Computed values

[r2SCAN] Sc3HfN4 (Cmmm, no. 65), interstitial F atom: binding energy Eb of one inserted F atom = 0.70 eV, effective volume of one added fluorine atom = 12.2 Å^3, difference in total cell magnetic moment (with minus without one interstitial F atom) = 0.00 μB
[r2SCAN] ZrPtSi (Pnma, no. 62): compression modulus = 196 GPa
[DD-RSH-CAM with spin-orbit coupling] ZrGe2O6 (P-31m, no. 162): calculated Eg^dir − Eg (DD-RSH-CAM) = 0.18 eV
[r2SCAN+rVV10] In2BiTe (P-3m1, no. 164): modulus of elasticity in shear = 13 GPa, Young modulus = 34 GPa